CdRh<sub>2</sub>In (Fm-3m) | PET-OMAD-S (machine-learned potential) (remark: without LO-TO splitting) | top zone-centre optical mode 191 1/cm
LaTi<sub>2</sub>CoIr (Cmcm) | GGA-PBEsol (remark: without LO-TO splitting) | top zone-centre optical mode 319 1/cm